Calculated properties

compound & system & theory & remark & result \\
\hline
otherwise hydrogen-terminated 4H-SiC(000$\bar{1}$) surface with steps one bilayer high & reaction SiH3* + H* → SiH2* + H2(g) (elimination from an adsorbed fragment; the group's H leaves with the other site's H, and its Si atom bonds to that site) at an atom of a step's edge and a top atom bonded to it (Si-SiH3 and C-H), slab model with a 2.62 nm² lateral cell & r²SCAN+rVV10 & not checked against measurements & E$_{rxn}$ to fully separated products 2.08 eV; ΔE(ads. products), pre-desorption reaction energy 2.03 eV; energy cost of desorbing the gaseous product from the surface 0.05 eV \\
otherwise H-covered Si(001)-2×1 & reaction BH3(g) → BH2* + H* (dissociative adsorption) at neighbouring atoms of two dimers in one row (bare Si and bare Si), 2.36 nm² cell & RPBE//r²SCAN+rVV10 & not checked against measurements & ΔE$_{rxn}$ from the separated reactants to the product -1.95 eV \\
*C$_2$H$_4$ → *CH$_2$CH + *H on C54-TiSi$_2$(111) (Si-terminated) & - & rev-vdW-DF2 & not checked against measurements & Δ$_r$E for separately adsorbed species 0.00 eV \\
dissociation of adsorbed HCHO into HCO* and H* on Si-terminated TaSi$_2$(10$\bar{1}$2) & - & r²SCAN+rVV10//rev-vdW-DF2 & not checked against measurements; the surface itself rearranges & Δ$_r$E for separately adsorbed species 0.41 eV \\
reaction Co(tmeda)Cl2* → CoCl2* + tmeda* on Al/Co-terminated CoAl(110) & tmeda: tetramethylethylenediamine & optB88-vdW//rev-vdW-DF2 & this method puts whole depositions too far uphill & Δ$_r$E for separately adsorbed species -0.23 eV \\
the reaction CH3CHCHC* → CH2CHCHC* + H* on Si-terminated NbSi2(10-12) & - & RPBE//rev-vdW-DF2 & not checked against measurements & Δ$_r$E for separately adsorbed species 0.43 eV \\
pristine Ru(0001) & reaction aniline → C6H6N* + H* (by C-H scission), 1.01 nm² of surface per supercell & r²SCAN+rVV10 & not checked against measurements & reaction energy with the products still adsorbed, referenced to the separated reactants -3.14 eV \\
Langmuir–Hinshelwood step Al(CH$_3$)$_3$* + RhCl(CO)$_2$* → Al(CH$_3$)$_3$Cl* + Rh(CO)$_2$* on Rh(111) & - & RPBE//rev-vdW-DF2 & this method puts whole depositions too far uphill; a pose with a barely broken bond is lower & Δ$_r$E for separately adsorbed species 0.71 eV \\